DFT results

DFT (LDA) run on MoRu5 (space group P-6m2), Co substituting for Ru (site 3 of 3), 20% Co (remark: doubtful) finished: maximum local spin moment = 1.139 μB
DFT-PBEsol run on trigonal Ga2InN3 (space group P3m1), neutral Ga(N) (site 1 of 6), 36-atom cell, from the pure elements finished: ΔEf = 5.53 eV
r2SCAN+rVV10 run on (11-20) rhombohedral In2SiS surface (space group R3m), 8.5 Å film (remark: doubtful: it includes the strain energy of another functional's geometry) finished: surface energy = 0.54 J m-2
rev-vdW-DF2 run on chalcopyrite CuGaSe2 (space group I-42d), (110) surface, 4.0 Å film finished: VBM depth below vacuum = 5.58 eV